When Li₂MgHfS₄ [#12] is calculated with r²SCAN+rVV10, the density is 4.08 g/cm³, the energy above competing phases is 11 meV/atom and the cohesive energy is 4.74 eV/atom.
We ran AMSET without the carriers' screening of phonons (r²SCAN's bands fitted to HSE06's, with spin-orbit coupling) on Mg3ZnO4 [Pm-3m] and found that its share of polar phonons in the pure crystal's scattering of holes at 900 K is 98 %, its ratio of the best axis's peak power factor with holes at 900 K by AMSET to the worst axis's at that doping is 1.0, its peak power factor with holes at 900 K by AMSET along the best axis is 8.6 μW/(cm K²), its conductivity with 10¹⁹ holes per cm³ at 900 K by AMSET is 5 S/cm and its mobility with 10¹⁹ holes per cm³ at 900 K by AMSET is 3 cm²/(V s).
When Li₅Fe₅Cr₂O₁₂ [#5] is calculated with r²SCAN+U, the lowest optical vibration is 116 cm⁻¹.
We ran r²SCAN+rVV10 on In₂AlN₃ [#36] and found that its density is 6.12 g/cm³, its energy above competing phases is 8 meV/atom and its cohesive energy is 4.56 eV/atom.